{"formula": "LuAlTeO6", "sg": "P312", "case": "temperature: 300", "xc": "r2SCAN", "c-axis lattice thermal conductivity at 300 K from the Boltzmann transport equation with r2SCAN [W m⁻¹ K⁻¹]": 11.55}
{"formula": "ordered ZnSb1.5As0.5", "sg": "P21/c", "case": "temperature: 300", "xc": "r2SCAN", "c-axis lattice thermal conductivity at 300 K from the Boltzmann transport equation with r2SCAN [W m⁻¹ K⁻¹]": 7.39}
{"formula": "ZnGa2GeN4", "sg": "Pmn21", "case": "temperature: 300, grain: 20", "xc": "r2SCAN", "c-axis lattice thermal conductivity at 300 K from the Boltzmann transport equation with r2SCAN [W m⁻¹ K⁻¹]": 94.22}
{"formula": "ZnHf2Zr3Ta2O16", "sg": "P1", "case": "temperature: 300", "xc": "r2SCAN", "c-axis lattice thermal conductivity at 300 K from the Boltzmann transport equation with r2SCAN [W m⁻¹ K⁻¹]": 4.19}
{"formula": "La3Sc2Al3O12", "sg": "Ia-3d", "case": "temperature: 300", "xc": "r2SCAN", "c-axis lattice thermal conductivity at 300 K from the Boltzmann transport equation with r2SCAN [W m⁻¹ K⁻¹]": 6.98}
{"formula": "ordered BeSe0.5S0.5", "sg": "I-42d", "case": "temperature: 300", "xc": "r2SCAN", "c-axis lattice thermal conductivity at 300 K from the Boltzmann transport equation with r2SCAN [W m⁻¹ K⁻¹]": 61.38, "relative increase in r²SCAN κ_lat at T = 300 K on removing phonon-isotope scattering [%]": 20.3}
{"formula": "Ca2Tm3As3TeS", "sg": "Cm", "case": "temperature: 300", "xc": "r2SCAN", "c-axis lattice thermal conductivity at 300 K from the Boltzmann transport equation with r2SCAN [W m⁻¹ K⁻¹]": 3.89}
{"formula": "Tl2GaSn(AsO4)3", "sg": "P213", "case": "temperature: 300", "xc": "r2SCAN", "c-axis lattice thermal conductivity at 300 K from the Boltzmann transport equation with r2SCAN [W m⁻¹ K⁻¹]": 1.06}